DFT results

* Ga2SiSe in I-42d: GGA-PBEsol harmonic mean of the directional hole effective masses 0.167 m_e, GH 33.27 GPa, VRH-averaged elastic modulus E 84.94 GPa, elastic constant C11 92.40 GPa, elastic constant C12 50.46 GPa, elastic constant C13 46.92 GPa
* VMo2 in Cmcm, neutral Mo-on-V antisite, 36-atom cell: r²SCAN density of states N(E) averaged over approximately EF ± 0.4 eV 0.552 states/eV per atom
* kagome metal potassium vanadium antimonide, v_Sb^{0} (6-fold site), periodic cell with 27 atoms: HSE06 density of states N(E) averaged over approximately EF ± 0.4 eV 0.389 states/eV per atom
* (110) ZnCrTi2 surface in P4/mmm, d_slab = 4.3 Å: r2SCAN+rVV10 calculated bandgap 0.0 eV
* (110) Zn2OS surface in I-42d, d_slab = 8.7 Å: GGA-PBEsol surface energy per unit area 0.7 J m-2
* Bi2Ti4O11 (bismuth tetratitanate) in C2/m, vanadium at the Ti position (site 2 of 2), 1 out of 8: r²SCAN (remark: doubtful: it includes the strain energy of another functional's geometry) energy of substitution 2.2 eV
* SnNaF2Br in P21/m: PET-MAD-S 1.6 (machine-learned potential) ΔEf -2.2 eV/atom
* ZrSc2O in Cmmm: r²SCAN ΘD (elastic) 452.6 K
* Nb2Mg3CaN6 in P1: r²SCAN electron effective mass 0.65 m_e
* Zn3ZrY2 in P-3m1: r2SCAN+SOC density of states N(E) averaged over approximately EF ± 0.4 eV 0.851 states/eV per atom
* NiWTi2 in P4/mmm: HSE06 calculated bandgap 0.0 eV
* β-CuPd, Ru_Cu, 1 out of 16: PET-OMat-S (machine-learned potential) energy of substitution 1.4 eV